zinc-blende GaN in F-43m, +2.25% uniaxial strain along [001] by LDA -> computed min. direct gap 1.461 eV [observed: unstrained GaN (zincblende, F-43m): band gap = 3.3 eV (0 K, direct)]
Mg2SnO3 in P-3m1 by PBEsol -> ρ_calc 5.250 g cm⁻³, average nearest-neighbour interatomic distance 2.190 Å, lattice parameter a 3.106 Å, lattice parameter c 8.152 Å, mean Sn-site bond distance (CN = 6) 2.502 Å
Mg4SiGe in P4/mmm, -3% uniaxial strain along [100] by r2SCAN+D3(BJ) -> volume 20 Å3/atom
HfSi3O8 in C2/m, on the lattice of GeSi3O8 by PBE -> average nearest-neighbour interatomic distance 1.776 Å, mean Hf-site bond distance (CN = 6) 1.994 Å